* CdMg8Na7OF23 (space group P1, triclinic), (010) surface, another cut: r²SCAN+rVV10 surface formation energy 0.79 J/m²
* MgSc4ZrN6 (space group C2/m), neutral N vacancy, N-rich: r2SCAN meta-GGA ΔEf 3.40 eV
* chalcopyrite BeSiSb2, (101) surface: r²SCAN+rVV10 surface formation energy 0.95 J/m²
* InHgCuK2S4 (space group C2/c, monoclinic): HSE06 hybrid DFT calculated minimum direct energy gap 2.70 eV, calculated band gap with SOC 2.68 eV